{"formula": "Na2AlH5", "sg": "P4/mmm", "xc": "N12", "bulk modulus [GPa]": 25}